Within DFT-r2SCAN, Ga3F8 in C2/c is found to have a computed lowest direct bandgap of 2.59 eV.